DFT results

Q: What does r²SCAN+rVV10 give for a single W adatom on Cu(111) with Cr in a quarter of its top layer (remark: this method missed its lab check on metal adatoms; functionals disagree on its spin; the added element's arrangement is assumed)?
A: The adsorption energy from the free atom (negative if bound) is -4.125 eV.